Sr3Fe on amorphous Al2O3 by r2SCAN (remark: a learned potential made the glass; this method failed a lab check: effective work function on HfO₂) → effective work function 3.38 eV